Simulation summary

the encounter complex of MoI$_4$ and Si$_2$H$_6$ en route to the oxidative-addition product Mo(SiH$_3$)$_2$I$_4$ in the gas phase (triplet) was studied in ωB97X-D3(BJ), where its S$_{rel}$ (298 K, 1 bar, separated reactants as zero) equals -124.4 J/(mol K), its net charge of the first reactant fragment from Hirshfeld population analysis equals 0.10 e and its net spin population (α − β) on the first reactant moiety equals 1.99. an intermediate of the gas-phase ligand exchange PtH(MeCp)(CH3)2 + AlH3 → PtH2(MeCp)(CH3) + AlH2(CH3) (singlet, with both the old and the new bonds) was studied in ωB97X-D3(BJ), where its S$_{rel}$ (298 K, 1 bar, separated reactants as zero) equals -160.4 J/(mol K), its additional inter-reactant Pt–Al bond distance equals 2.48 Å, its Pt–Al Mayer BO (additional inter-reactant bond) equals 0.46, its additional inter-reactant H–Al bond distance equals 1.98 Å, its H–Al Mayer BO (additional inter-reactant bond) equals 0.15 and its net charge of the first reactant fragment from Hirshfeld population analysis equals 0.14 e.